[Tersoff (force field)] wurtzite BeO (P63mc), +1.6% biaxial strain in the (10-10) plane: strain-induced change in total energy = 5.935 meV/atom, mean in-plane normal stress in the tension-positive convention = 7.795 GPa
[GFN1-xTB (tight binding)] hexagonal close-packed Rh, +1% strain along the [0001] axis, no transverse cell relaxation: strain-induced change in total energy = 1.339 meV/atom, axial stress under uniaxial loading (tensile positive) = 2.388 GPa
[PBEsol] NbVO5 (Cm), -3.6% (001) biaxial strain: strain-induced change in total energy = 34.15 meV/atom, mean in-plane normal stress in the tension-positive convention = -10.77 GPa
[PBE] Hg5SSe4 (R3m), -1% [0001] uniaxial strain: strain-induced change in total energy = 0.496 meV/atom, axial stress under uniaxial loading (tensile positive) = -0.538 GPa
[PET-OMAD-S+D3(BJ) (machine-learned potential)] InGaSe2 (P3m1), +1.5% biaxial strain in the (0001) plane: strain-induced change in total energy = 3.259 meV/atom, mean in-plane normal stress in the tension-positive convention = 1.354 GPa
[SevenNet-0 (machine-learned potential)] AlNbO4 (Pbcn), -1.2% (001) biaxial strain: strain-induced change in total energy = 3.355 meV/atom, mean in-plane normal stress in the tension-positive convention = -4.362 GPa
[PBEsol] GeSc2SeTe3 (Imm2), -1.5% [001] uniaxial strain: strain-induced change in total energy = 2.808 meV/atom, axial stress under uniaxial loading (tensile positive) = -2.110 GPa
[GFN1-xTB (tight binding)] Ga5P2As3 (Imm2), -1% [010] uniaxial strain: strain-induced change in total energy = 0.651 meV/atom, axial stress under uniaxial loading (tensile positive) = -0.915 GPa